Σ3 (111)[1-10] symmetric tilt CSL boundary in CsCl-type RhAl with Al substituted by Zr, solute at the most compressed Al site of the GB, 1 atom per 0.61 nm² by r2SCAN (remark: not checked against measurements) -> solute segregation energy, referenced to a substitutional site in bulk RhAl (negative values favour segregation) -0.31 eV